First-principles data

Within r2SCAN meta-GGA, CuHfTa [P4/nmm, tetragonal] is found to have an ε″ (interband, 3 eV) of 16 and an ε″ (interband, 5 eV) of 10.
Within r2SCAN meta-GGA, SrRh2Zn3 [Cmcm] is found to have an ε″ (interband, 3 eV) of 8.0 and an ε″ (interband, 5 eV) of 5.3.